First-principles data

Calculations on h-WO3 [P6/mmm] with WC yield an energy relative to the Im-3 structure of -2.45 meV/atom.